Computed values

Formula; Case; Functional; Remark; Result
(101) face of alpha-cristobalite SiO2 carrying 4.9 hydroxyls per square nanometre as single silanols; "N atom (in C9H22N3, which has no bond to the surface; bonded to 3 C) of reacted N,N'-diisopropyl-N'',N''-dimethylguanidine (turned into C9H22N3 (with H from the slab, with no bond to the surface)), at a coverage of 0.61/nm²"; HSE06 ΔSCF on r2SCAN+rVV10 geometries; "its lab check passed, but had no case like this; other products may be lower"; N 1s XPS peak position on a binding-energy scale zeroed at the adsorbate-free surface's vacuum level and calibrated with one measured line 406.10 eV
orthorhombic Hf0.5Zr0.5O2 thin film between (111)-oriented TiN electrodes; "N atom (bonded to 6 Ti at 2.13 to 2.18 Å; 3.5 Å into the electrode from the electrode's outer plane that the polarization points towards) in a stack"; LAK ΔSCF on r2SCAN geometries; "atoms' shifts narrowly missed their lab check; one small model of the interface; the stack's own moments are left out"; "N 1s core-level binding energy referenced to EF and calibrated against one experimental peak 396.99 eV; N 1s core-level shift relative to the mean binding energy inside the electrode 0.00 eV"
amorphous InGaZnO4 surface at a coverage of 6.9 OH per nm²; "N atom (in C10H31N5Ta; bonded to 2 C and Ta, and to Ga of the surface) of reacted Ta(NMe2)5 (turned into C10H31N5Ta (with H from the slab, on Ga and O)), at a coverage of 0.86/nm²"; HSE06 ΔSCF on r2SCAN+rVV10 geometries; "its lab check passed, but had no case like this; one small patch, and a learned potential made the glass; the surface is metastable, as it has a lower form; other products may be lower"; N 1s XPS peak position on a binding-energy scale zeroed at the adsorbate-free surface's vacuum level and calibrated with one measured line 403.54 eV
amorphous Al2O3 with 7.2 OH per nm²; "N atom (in C10H31N5Ta; bonded to H, 2 C and Ta; donating an H bond to O) of reacted Ta(NMe2)5 (turned into C10H31N5Ta (with H from the slab, on O)), coverage 0.45 per nm²"; HSE06 ΔSCF on r2SCAN+rVV10 geometries; "its lab check passed, but had no case like this; one small patch, and a learned potential made the glass; the surface is metastable, as it has a lower form; other products may be lower"; N 1s XPS peak position on a binding-energy scale zeroed at the adsorbate-free surface's vacuum level and calibrated with one measured line 404.61 eV
bare CoSi2(111), ending in a Si-Co-Si trilayer; "N atom (bonded to 2 C and Sn, and to Si of the surface; N-C 1.46 to 1.47 Å, N-Sn 2.46 Å, N-surface Si 1.86 Å; one of 2 alike) of intact adsorbed Sn(NMe2)4, coverage 0.91 per nm²"; r2SCAN ΔSCF on r2SCAN+rVV10 geometries; "its lab check passed, but had no case like this; partly dissociated, with a bond stretched by over 18%; at best metastable, as a reacted form is lower"; N 1s core-level binding energy relative to EF (calibrated against one experimental peak) 398.51 eV
β-Si3N4(0001) (6.0 NH2/nm², 6.0 NH/nm²); "N atom (in Cl3H3MoN2; bonded to H, N and Mo) of the adsorbed product of the step N-MoCl4* + N2H4 → N-MoCl3(NHNH2)* + HCl (earlier: MoCl5 binds at N-H and loses Cl as HCl), at a coverage of 0.67/nm²"; PBEsol ΔSCF on r2SCAN+rVV10 geometries; "its lab check passed, but had no case like this; the product may have lower forms"; "N 1s XPS peak position on a binding-energy scale zeroed at the adsorbate-free surface's vacuum level and calibrated with one measured line 402.31 eV; N 1s core-level shift with respect to the substrate line 1.76 eV"
clean Ru(0001); "N atom (in C2H6N; bonded to 2 C, and to 2 Ru of the surface) of the adsorbed product of the step Hf(NMe2)4 → Hf(NMe2)3* + NMe2*, at a coverage of 0.99/nm²"; PBEsol ΔSCF on r2SCAN+rVV10 geometries; "its lab check passed, but had no case like this; the product may have lower forms"; N 1s core-level binding energy relative to EF (calibrated against one experimental peak) 398.67 eV
clean Cu(111); N atom (bonded to H, and to 3 Cu of the surface) of intact adsorbed NH, at a coverage of 1.14/nm²; r2SCAN ΔSCF on r2SCAN+rVV10 geometries; -; N 1s core-level binding energy relative to EF (calibrated against one experimental peak) 396.33 eV
monoclinic HfO2(010) between TiN(001) electrodes with 7.5 more O per nm²; "N atom (bonded to 5 Ti at 1.89 to 2.33 Å and 1 Al at 2.28 Å; bonded to the added Al; 0.3 Å into the electrode from the electrode's outer plane) at Al on N's site (in the electrode's outer plane) in a stack"; LAK ΔSCF on r2SCAN geometries; "atoms' shifts narrowly missed their lab check; one small model of the interface; includes a wider rearrangement of the stack; atoms move off their sites"; "N 1s core-level binding energy referenced to EF and calibrated against one experimental peak 397.06 eV; N 1s core-level shift relative to the mean binding energy inside the defect-free electrode 0.06 eV"
amorphous HfO2 surface at a coverage of 6.7 OH per nm²; "N atom (bonded to H and 2 C; donating an H bond to O) of intact adsorbed imidazole, at a coverage of 0.84/nm²"; r2SCAN ΔSCF on r2SCAN+rVV10 geometries; "its lab check passed, but had no case like this; one small patch, and a learned potential made the glass"; N 1s XPS peak position on a binding-energy scale zeroed at the adsorbate-free surface's vacuum level and calibrated with one measured line 405.85 eV
SiO2/4H-SiC stack with (0001) and (000-1) interfaces; "added N atom (bonded to 3 Si at 1.78 to 1.79 Å; 4.0 Å into the 4H-SiC from the interface at the Si face (0001) of 4H-SiC) at a C vacancy with 3 N in place of 3 Si beside it (charge +3; 3.7 Å into the 4H-SiC from the interface at the Si face (0001) of 4H-SiC) in a stack"; r2SCAN ΔSCF on HSE06 geometries; "atoms' shifts narrowly missed their lab check; one small model of the interface; includes a wider rearrangement of the stack; atoms move off their sites"; nitrogen 1s photoelectron binding energy Eb below the 4H-SiC valence-band top, calibrated to one experimental reference line 397.17 eV
bare (110) face of NiAl; "N atom (in H7NSi3; bonded to 3 Si, and to Al of the surface) of reacted trisilylamine (split into H7NSi3 (on Al and Ni) and 2 × H (on Ni)), at a coverage of 1.08/nm²"; PBEsol ΔSCF on r2SCAN+rVV10 geometries; "its lab check passed, but had no case like this; other products may be lower"; N 1s core-level binding energy relative to EF (calibrated against one experimental peak) 397.90 eV